Within DFT (PBE), manganese selenide [Pnma, #62] is found to have a highest magnetic moment on any atom of 1.01 Bohr magnetons and a magnetic polarization J of 0.40 T. Within DFT (r2SCAN), La3EuIr2Si6 [P6/mmm, #191] is found to have a highest magnetic moment on any atom of 6.72 Bohr magnetons, a magnetic polarization J of 0.00 T, a magnitude of the spin polarization at the Fermi level of 0.0 % and an energetic preference for ferromagnetism over the lowest-lying alternative ordering of -4 meV per magnetic atom. AgHgSBr [Pmma, #51] was studied in hybrid DFT (HSE06), where its computed lowest direct bandgap equals 2.68 eV. MoSI [C2/m, #12] was studied in hybrid DFT (HSE06), where its computed lowest direct bandgap equals 0.39 eV. Within r2SCAN+U fit to orders, mean field, KNiCrF6 [F-43m, #216] (transition: Curie) is found to have a Curie temperature TC in the mean-field approximation (energy-mapping method) of 141 K. lithium fluoride [P42/mnm, #136] (compare: structure) was studied in PBEsol against the same structure, where its PBEsol total energy minus that of the lower structure in the attempt's report equals 30 meV/atom. Within DFT (r2SCAN), WOsB3 [P63mc, #186] is found to have a volume of 10 Å^3/atom. diphosphorus tetrabromide [P-1, #2] was studied in r2SCAN+D4, where its formation energy equals -0.3 eV per atom. LuCo4B [P6/mmm, #191] was studied in DFT (PBE), where its total magnetic moment per atom equals 0.6 μB per atom. Experiment gives it a saturation moment per atom of 0.357 μB. Ca2Cu2ZnGe3 [Amm2, #38] was studied in DFT (r2SCAN), where its volume equals 19 Å^3/atom. ordered Ba0.5Ca0.5Zn [Pmmn, #59] was studied in DFT (r2SCAN), where its computed electronic band gap equals 0.0 eV. niobium trifluoride [Ibam, #72] was studied in DFT (r2SCAN), where its formation energy equals -3.0 eV per atom. Within DFT (r2SCAN), Lu2Co7Pd5 [I4/mmm, #139] (remark: the magnetic order is undecided) is found to have a total magnetic moment per atom of 0.9 μB per atom. LiBO2 [Pnma] was studied in r2SCAN+rVV10, where its formation energy equals -2.5 eV per atom. Experimentally, LiBO2 (P21/c) has a formation enthalpy of -1032.2 kJ/mol (298.15 K). Within r2SCAN+rVV10, Cs2Cu2TiSe4 [P42/mcm, #132] is found to have a modulus of elasticity in shear of 21 GPa and an elastic modulus (E) of 53 GPa. RbNaEuNbO5 [P4/nmm, #129] was studied in DFT (r2SCAN), where its computed electronic band gap equals 0.8 eV.